Computed values

* Ta2HfV2C5 (R3m), Va_C⁰ center (next to 6 Ta), 40-atom supercell, elemental reference states: r²SCAN-L (remark: doubtful: it includes the strain energy of another functional's geometry) ΔE_f 0.77 eV
* Nb5Se4 (I4/m), N_Se center, 1/12 substitution: r²SCAN a-axis length 9.886 Å, unit-cell parameter c 3.420 Å, mean dopant–neighbour distance over the 6 closest atoms 2.350 Å, lattice volume change on a per-atom basis -1.989 %
* CuAg2Mg, (100) film, thickness ≈ 10 Å, indexed as {110} in the underlying tetragonal cell, Cd substituted for the outermost Ag: GGA-PBEsol near-Fermi-level density of states (DOS, window half-width ≈ 0.2 eV) 0.309 states/eV per atom
* Y2ZnGa3 (P3m1), (11-20) surface, 8.7 Å film: PET-MAD-S 1.6 (machine-learned potential) specific surface energy 1.37 J/m2
* cobalt antimonate (P-31m), (10-10) facet, thickness t = 9.0 Å: MACE-MPA-0 (machine-learned potential) (remark: not the ground state) specific surface energy 1.82 J/m2
* MnS6F2 (C2/m), sheet, N = 2 layers: rVV10 (remark: not the ground state) EA 4.43 eV
* InAu4Pd (C2/m), v_Au⁰ center (next to 7 Au, 3 In and 2 Pd), 36-atom supercell, elemental reference states: PET-OMAD-S (machine-learned potential) ΔE_f 0.58 eV
* CuSr2Si (R3m), v_Sr⁰ center (site 2 of 2), supercell of 28 atoms: OFR2 near-Fermi-level density of states (DOS, window half-width ≈ 0.4 eV) 0.661 states/eV per atom
* Fe13Ge3 (Pm-3m), Ru_Ge center, 1/6 substitution: r²SCAN+rVV10 (remark: doubtful: it includes the strain energy of another functional's geometry) substitutional energy 0.27 eV
* Sn2TiS2Se4 (P-3m1), Sc_Ti center, 1/4 substitution: r²SCAN+D3(BJ) a-axis length 3.708 Å, unit-cell parameter c 18.09 Å, mean dopant–neighbour distance over the 6 closest atoms 2.669 Å, lattice volume change on a per-atom basis 0.284 %
* Nb2TaHfC4 (R3m), B_C center (next to 3 Hf and 3 Nb), 1/16 substitution: HSEsol near-Fermi-level density of states (DOS, window half-width ≈ 0.4 eV) 0.256 states/eV per atom
* Al3ScAs4S16 (I-4): HSE theoretical E_g 2.65 eV
* Cu3Ag4 (C2/m), (001) facet, thickness t = 7.5 Å: HISS (remark: doubtful) near-Fermi-level density of states (DOS, window half-width ≈ 0.2 eV) 0.206 states/eV per atom
* TiZr2HfS8 (P-3m1), P_S center (site 1 of 4), 1/24 substitution: r²SCAN+D3(BJ) (remark: doubtful) net spin magnetic moment per cell 0.125 Bohr magnetons, maximum local spin moment 0.041 Bohr magnetons
* Zn7MgS7Te (P1), Sb_Zn center (site 3 of 7), 1/14 substitution: r²SCAN a-axis length 3.897 Å, b-axis length 7.649 Å, unit-cell parameter c 12.12 Å, mean dopant–neighbour distance over the 4 closest atoms 2.805 Å, lattice volume change on a per-atom basis 2.193 %
* VMgO3 (Cmcm), Ru_V center, 1/6 substitution: LC-ωPBE theoretical largest spacing between adjacent energy levels near the Fermi level 8.980 eV, theoretical ε(lowest unoccupied) − ε(highest occupied) 8.980 eV, net spin magnetic moment per cell 7 Bohr magnetons, maximum local spin moment 1.073 Bohr magnetons
* In2SiS3 (P-1), sheet, N = 2 layers: HISS theoretical lowest direct band-gap energy E_dir 2.750 eV, hole effective mass (harmonic mean over directions) 1.021 m_e
* CuAu4 (I4/mmm), (101) facet, thickness t = 11.3 Å: r²SCAN mean distance to the closest neighbouring atom 2.712 Å, film thickness t from the outermost nuclear positions 10.69 Å, minimum distance between any two atoms 2.594 Å
* Zr6NO (R-3), Se_N center, 1/4 substitution: r²SCAN near-Fermi-level density of states (DOS, window half-width ≈ 0.4 eV) 0.589 states/eV per atom
* AuPt2 (I4/mmm), (110) facet, thickness t = 9.9 Å: LDA (VWN) (remark: doubtful: it includes the strain energy of another functional's geometry) specific surface energy 2.12 J/m2
* cotunnite-type europium(II) chloride, (010) facet, thickness t = 8.8 Å: GGA-PBEsol maximum local spin moment 6.872 Bohr magnetons
* Ga3In2P4Sb (P1), v_In⁰ center (site 1 of 2), 30-atom supercell, elemental reference states: HSE (remark: doubtful) ΔE_f 4.21 eV
* Mo3Te4 (R-3), Cu substituting for Mo, 1 in 12: HSE (remark: doubtful: the cell isn't fully relaxed) theoretical ε(lowest unoccupied) − ε(highest occupied) 0.000 eV
* GaPt2Si (P2_1/m): GGA-PBEsol lowest zone-center optical phonon frequency (negative if imaginary) 64.42 1/cm